DFT results

Q: What does r²SCAN+rVV10 give for W4S3Te5 (Cm)?
A: The density is 8.755 g/cc, the mean NN distance is 2.538 Å, the lattice parameter a is 28.38 Å, the lattice constant b is 3.400 Å, the c is 5.871 Å and the lattice angle β of the conventional cell is 100.4 deg.